Formula; Case; Method; Remark; Nearest-neighbour P–Cu spacing (minimum) [Å]; net atomic charge of the P solute from Bader analysis [e]; Δδn (normal expansion, relative to clean GB) [Å]
P at the Σ27 (115)[1-10] symmetric tilt grain boundary of fcc Cu; occupying Cu lattice sites, 1.0 solutes per nm²; r²SCAN; may depend on the cell's size; 2.43; -0.56; -0.01